Simulation summary

- β-Si3N4 (P63/m), Ti on Si's site, charge 0, atom: N with 3 Si at 1.75 Å, 3.0 Å from the defect: HSE06 ΔSCF on r²SCAN geometries (remark: such values missed their lab check) core-level N 1s binding-energy shift (relative to the same site in the perfect crystal) 0.17 eV, core-level N 1s binding-energy shift (relative to the mean over N's sites in the perfect crystal) 0.27 eV
- α-quartz SiO2(0001) with 9.7 geminal silanols per nm², N atom (in C8H25N4Zr; bonded to 2 C and Zr; one of 3 alike) of reacted Zr(NMe2)4 (turned into C8H25N4Zr (with H from the slab, on O)), coverage 0.70 per nm²: PBEsol ΔSCF on r²SCAN+rVV10 geometries (remark: not checked against measurements; other products may be lower) core-level N 1s binding-energy shift (relative to N bonded to 2 C and Zr in gaseous Zr(NMe2)4) -0.25 eV